* W$_{2}$MoB$_{3}$ (Cmcm): r²SCAN+D4, with independent particles film's extinction coefficient k at 248 nm 2.25, film's refractive index n at 248 nm 3.03